Calculated properties

[rev-vdW-DF2] an adlayer of PF3 on Ru(0001), 1.02 nm² cell: work function of the adsorbate-covered surface at 1.0 per nm² = 5.47 eV, mean net charge per adsorbate from Bader analysis, coverage 1.0 per nm² = -0.08 e, work function of the adsorbate-covered surface at 2.0 per nm² = 5.59 eV, mean net charge per adsorbate from Bader analysis, coverage 2.0 per nm² = -0.07 e, work function of the adsorbate-covered surface at 2.9 per nm² = 5.68 eV, mean net charge per adsorbate from Bader analysis, coverage 2.9 per nm² = -0.06 e
[rev-vdW-DF2] Cl/Mo(110) adlayer system with atomic Cl, slab area 1.12 × 10⁻¹⁴ cm² per cell (remark: at best metastable in rev-vdW-DF2; a forced packing, past saturation): work function of the adsorbate-covered surface at 14.3 per nm² = 5.72 eV, mean net charge per adsorbate from Bader analysis, coverage 14.3 per nm² = -0.46 e
[rev-vdW-DF2//r2SCAN+rVV10] Cu(110) slab, initially bare, with I surface coverage of 11.2 atoms per square nanometre, periodic surface cell, 0.72 nm² in area (remark: a rebuilt layer, which a real surface needn't reach; r2SCAN+rVV10 missed its lab check on level shifts): work function (WF) = 5.59 eV, shift in work function (ΔΦ) caused by the surface modification = 0.86 eV